The (100) facet of AlGaO3 (space group P2/c) was studied in r2SCAN, where its surface formation energy equals 1.7 J/m2.
The (11-20) facet of Nb2TiYS6 (space group P6322) was studied in r2SCAN, where its surface formation energy equals 0.9 J/m2.
The (11-2) facet of NbLa2LiO6 (space group P21/c) was studied in r2SCAN, where its surface formation energy equals 1.0 J/m2.
Within r2SCAN, the (10-10) facet of D019 Al3La is found to have a surface formation energy of 1.0 J/m2.
The (001) surface of K6LiAl3Ge2O12 (space group P1) was studied in r2SCAN (remark: may be polar), where its surface formation energy equals 1.0 J/m2.
The (100) facet of AlRu4Ti2Si (space group P4/mmm) was studied in r2SCAN, where its surface formation energy equals 2.6 J/m2.
Within r2SCAN, the (100) facet of InAuPd2 (space group P4/mmm) is found to have a surface formation energy of 1.3 J/m2.
Within r2SCAN, the (20-21) facet of Zr2ScZnN2 (space group P63/mmc) (remark: perhaps lowered by a distortion) is found to have a surface formation energy of 1.6 J/m2.
The (241) facet of Mo15N16 (space group Cm) was studied in r2SCAN, where its surface formation energy equals 2.3 J/m2.
The (101) facet of Sn5Zn12Si7N24 (space group C2) was studied in r2SCAN, where its surface formation energy equals 2.1 J/m2.
The (11-20) surface of HgCd3TeSe3 (space group R3m) was studied in r2SCAN+rVV10, where its surface formation energy equals 0.6 J/m2.
The (101) surface of NaPtGa2 (space group Pnma) was studied in r2SCAN+rVV10, where its surface formation energy equals 0.9 J/m2.